DFT results

Experiment gives LiF (Fm-3m) a static permittivity of 9 (298 K, dc). When LiF (lithium fluoride) is calculated with r2SCAN+rVV10, the static dielectric constant is 8.
We ran r2SCAN+rVV10 on rucklidgeite (PbBi2Te4) (remark: without LO-TO splitting) and found that its highest zone-center phonon is 143 cm⁻¹.
We ran r2SCAN on GeCl2 [Pbcn] and found that its electron effective mass is 0.57 electron masses.
When NaBeAs (Ni2In type, P63/mmc) is measured, the density is 3.16 g/cm³ (directly measured density). We ran HSE06 on NaBeAs [P4/nmm] and found that its computed least direct gap is 2.02 eV, its density is 3.43 g/cm³ and its energy above competing phases is 16 meV/atom.
We ran r2SCAN+rVV10, from the optical spectrum on LiCa2CuSb4 (lithium calcium copper antimonide) [Pm, No. 6] and found that its plasma energy of the free electrons is 3.52 eV.
When Cs3Pb2I3Cl4 [I4/mmm, No. 139] is calculated with r2SCAN+rVV10, the magnetic moment is 0.0 μB per atom.
When MgSc3Hf4N8 (magnesium scandium hafnium nitride) [R-3m, No. 166] is calculated with r2SCAN, the computed band gap is 0.0 eV.
We ran r2SCAN on Li3CoN2 (lithium cobalt nitride) [Immm, No. 71] and found that its largest atomic moment is 1.47 μB, its magnetisation is 0.00 T and its lead of parallel spins over the best other order is -51.8 meV per magnetic atom.